Task: estimate the DFT (r2SCAN) result for an As-on-N substitution paired with a B-on-Ga substitution (As(N)–B(Ga)) in GaN (gallium(III) nitride) (charge +2, C1 symmetry, atom: the defect's B, with 3 N and 1 As as neighbours).
Answer: on-site force constant (stiffest axis, with all other atoms held) 24.9 eV/Å², on-site force constant (middle axis, with all other atoms held) 24.7 eV/Å² and on-site force constant (softest axis, with all other atoms held) 12.8 eV/Å²